Calculated properties

At the r2SCAN level, N on O's site next to Si on Hf's site in HfZrO4 in Pc (polar orthorhombic phase, Hf and Zr in alternate (001) planes, charge -1, at a 4-fold site of O, C1 symmetry) shows a ⟨d(Si–O)⟩ over 2 O neighbors of the defect Si of 1.641 Å, a bond length r(N–Si) in the defect centre of 1.674 Å and a total spin magnetic moment of 0 Bohr magnetons.